According to r2SCAN shifted to the HSE06 gap, Rb2KRhF6 (rubidium potassium rhodium fluoride) in Fm-3m, cubic has a long-wavelength index of refraction of 1.50, an ε_∞ of 2.26, an index of refraction n for 589 nm light of 1.51, an Abbe no. of 70, a direct absorption onset at α = 1 μm⁻¹ of 8.18 eV and a computed energy difference ΔE (absorption onset minus band gap) of 3.47 eV.
According to r2SCAN+rVV10 shifted to the HSE06 gap, C2H6MnO6P2 in P-1, triclinic has a long-wavelength index of refraction of 1.63, an ε_∞ of 2.65, an index of refraction n for 589 nm light of 1.64, a double refraction at long wavelengths of 0.045, a refractive-index anisotropy at 589 nm of 0.046 and an Abbe no. of 75.
At the r2SCAN+rVV10 shifted to the HSE06 gap level, Sr6P2NCl3 in C2/m shows a long-wavelength index of refraction of 2.19, an ε_∞ of 4.80, an index of refraction n for 589 nm light of 2.40, a double refraction at long wavelengths of 0.034, a refractive-index anisotropy at 589 nm of 0.090 and a direct absorption onset at α = 1 μm⁻¹ of 2.49 eV.
According to r2SCAN+rVV10 shifted to the HSE06 gap, MgAsS3 in C2/m, monoclinic has a long-wavelength index of refraction of 2.41, an ε_∞ of 5.82, an index of refraction n for 589 nm light of 2.55, a double refraction at long wavelengths of 0.309, a refractive-index anisotropy at 589 nm of 0.352 and an Abbe no. of 14.
At the r2SCAN shifted to the HSE06 gap level, KScGe2O6 in C2/c, monoclinic shows a long-wavelength index of refraction of 1.76, an ε_∞ of 3.11, an index of refraction n for 589 nm light of 1.79, a double refraction at long wavelengths of 0.049, a refractive-index anisotropy at 589 nm of 0.052 and an Abbe no. of 47.
According to r2SCAN+rVV10 shifted to the HSE06 gap, C19H15O2P in P-1, triclinic has a long-wavelength index of refraction of 1.84, an ε_∞ of 3.40, an index of refraction n for 589 nm light of 1.91, a double refraction at long wavelengths of 0.143, a refractive-index anisotropy at 589 nm of 0.169 and an Abbe no. of 17.
According to r2SCAN+rVV10 shifted to the HSE06 gap, Tl3Ac2UTe6 (thallium actinium uranium telluride) in C2/m, monoclinic has a long-wavelength index of refraction of 2.77, an ε_∞ of 7.69, an index of refraction n for 589 nm light of 2.96, a double refraction at long wavelengths of 0.072, a refractive-index anisotropy at 589 nm of 0.073 and a direct absorption onset at α = 1 μm⁻¹ of 1.78 eV.
According to r2SCAN shifted to the HSE06 gap, CuBeP in P4/nmm has a long-wavelength index of refraction of 3.52, an ε_∞ of 12.4, an index of refraction n for 589 nm light of 4.16, a double refraction at long wavelengths of 0.012, a refractive-index anisotropy at 589 nm of 0.141 and a direct absorption onset at α = 1 μm⁻¹ of 2.04 eV.